DFT results

| compound | system | functional | remark | result |
|---|---|---|---|---|
| SiHOCH(CH₂N(CH₃)₂)(CH₃)_ad → dmap_ad + SiH_ad at the (111) surface of NiSi₂ (Si-terminated) | dmap: 1-dimethylamino-2-propoxide | harmonic transition-state theory on RPBE//rev-vdW-DF2 | - | lg(k_fwd/s⁻¹) at 200 °C 10.0; lg(k_fwd/s⁻¹) at 300 °C 10.5; lg(k_fwd/s⁻¹) at 400 °C 10.8; log10(k_rev/s⁻¹) at 300 °C, per site at unit coverages 6.2 |
| HCl-adsorbed a-Al₂O₃ (7.2 HCl/nm², initially bare surface) | in-plane supercell area: 1.11 nm2 | RPBE//r²SCAN+rVV10 | a rebuilt layer, which a real surface needn't reach; one patch of a glass that a learned potential made | vacuum-level shift ΔE_vac from the unmodified surface, with the slab-interior potential as reference 2.03 eV |
| (2×1)-reconstructed Si₀.₅Ge₀.₅(100) surface with every dimer atom capped by a single H | recoil ejection of SiH from the surface, SiH with 3 Si-Ge bonds to the surface given 8.318 eV of translational energy straight out along the normal, its Si starting 1.47 Å under the highest atom, single run in a 1.22 nm² cell at 0 K | r²SCAN molecular dynamics | - | magnetic moment summed over the atomic spheres of the SiH at 7.36 fs 0.00 Bohr magnetons; magnetic moment summed over the atomic spheres of the SiH at 15.29 fs 0.00 Bohr magnetons; magnetic moment summed over the atomic spheres of the SiH at 24.3 fs 0.01 Bohr magnetons; magnetic moment summed over the atomic spheres of the SiH at 35.74 fs 0.01 Bohr magnetons; magnetic moment summed over the atomic spheres of the SiH at 50.16 fs 0.01 Bohr magnetons; magnetic moment summed over the atomic spheres of the SiH at 68.51 fs 0.13 Bohr magnetons |
| amorphous In-Ga-Zn oxide (In:Ga:Zn = 1:3:2) | O atom (of a hydroxyl; neighbours Zn at 2.03 Å (which has 5 O), In at 2.11 Å (6 O), Zn at 2.23 Å (6 O); H at 0.967 Å; 0.97 Å from the defect) at interstitial H (charge +1; as a hydroxyl; nearest metals Zn at 2.4 Å, In at 2.4 Å, Zn at 2.5 Å, Zn at 2.7 Å and Zn at 2.7 Å) | LAK ΔSCF on r²SCAN geometries | a learned potential made the glass; without the cell's charged background, about 0.2 eV higher per unit of positive charge | ΔEB(O 1s) with respect to the pristine-film O average 1.54 eV |
| formation of FeI(CO)⁺ by gas-phase elimination of atomic I from the rearranged molecular ion FeI₂(CO)⁺ | - | ωB97M-V//ωB97X-D3(BJ) | not checked against measurements; includes a large, rough spin-orbit shift; spin-contaminated | ΔE_diss(0 K) 1.30 eV |
| AlH₃F* ⟶ AlH₃* + F* at the Al-terminated (110) facet of γ-phase TiAl | - | r²SCAN+rVV10//rev-vdW-DF2 | the same calculation in rev-vdW-DF2 missed its lab check; a bond is so stretched that an adsorbate may be little more than its pieces; the barrier may be far too high, as the path may not begin at the reactant's lowest pose; the slab's lower magnetic state isn't used | forward barrier Ea,fwd, referenced to the adsorbed reactant 1.13 eV |
| atomic H adsorbed on Mo(110) precovered with 7.1 NH per nm² | 1.12 nm² cell | RPBE//rev-vdW-DF2 | the same calculation in rev-vdW-DF2 missed its lab check on clean surfaces; the layer has a lower arrangement that the search missed; the search may have missed a lower arrangement of the layer | E_f [reference species: H₂(g)] -0.41 eV; ΔΔE_ads vs. clean surface (positive = weaker binding) 0.17 eV |
| gas-phase reaction TiEt(OMe)3 → TiEt(OMe)2 + OMe | - | CCSD(T)//PBE0-D3(BJ) | not checked against measurements | bond strength as the dissociation enthalpy at T = 298 K 441.4 kJ/mol |